{"formula": "lone tungsten atom on a free-standing one-layer 1T-HfSe2 membrane with one missing Se atom in the top face", "case": "saddle-point geometry for through-sheet diffusion", "xc": "r2SCAN+rVV10", "out-of-plane position relative to the sheet centre plane [Å]": -0.88, "electrons lost by W according to Bader charge analysis [e]": 0.24, "d_min(W–Se) [Å]": 2.35, "d_min(W–Hf) [Å]": 2.70, "sheet distortion energy (E_dist) [eV]": 3.83}
{"formula": "reaction RhH* + H* → Rh* + H2* on Si-terminated MnP-type RhSi(011) (axes b < a < c)", "xc": "rev-vdW-DF2", "remark": "this method missed its lab check; the saddle is only one stage's, and another may be higher; DFT didn't follow the whole path", "ΔE‡ from the separately adsorbed reactants [eV]": 1.08}